DFT results

When tetragonal Al1 Mo1 V1 (I4mm, #107) is calculated with DFT-PBEsol, the near-Fermi-level density of states (DOS, window half-width ≈ 0.2 eV) is 0.662 states/eV per atom and the Fermi velocity averaged over the Fermi surface is 2.735 10⁵ m/s.